- NbCo₃ [P6₃/mmc], titanium-for-niobium substitution (Ti_Nb), 1 in 6: DFT (PBE) (remark: doubtful) c-axis length 4.164 Å, change in average atomic volume 0.521 %
- Ti2Ag [I4/mmm], Au substituting for Ag, 1 in 9: DFT (LDA) (remark: doubtful) c-axis length 11.81 Å
- Ba₃N [P6₃/mcm], calcium-for-barium substitution (Ca_Ba), 16.7% Ca: DFT (PBE) c-axis length 6.901 Å, doped-site bond distance d_avg, averaged over the 2 nearest neighbours 2.398 Å, change in average atomic volume -6.005 %
- AlSb [I-4m2], Sn substituting for Al, under -1.5% of biaxial strain in the (001) plane, 6.25% Sn: DFT (LDA) (remark: doubtful) c-axis length 6.291 Å
- hcp Cu [P63/mmc], Zn substituting for Cu, under -1.2% of biaxial strain in the (0001) plane, 4.17% Zn: DFT (PBEsol) (remark: doubtful: differences from other cells or methods may come from unequal k-meshes, smearings or other settings) c-axis length 4.201 Å, doped-site bond distance d_avg, averaged over the 12 nearest neighbours 2.535 Å, change in average atomic volume 0.758 %
- D019 Ti₃Ga, tungsten-for-titanium substitution (W_Ti), 1 in 18: DFT (r2SCAN) c-axis length 4.604 Å, doped-site bond distance d_avg, averaged over the 12 nearest neighbours 2.826 Å, change in average atomic volume -0.533 %
- PtPI [P3m1]: PBE+D3(BJ) (remark: doubtful) c-axis length 5.247 Å
- Mn₃CuAu₂Sn₂ [Amm2]: DFT (PBE) (remark: doubtful) c-axis length 10.37 Å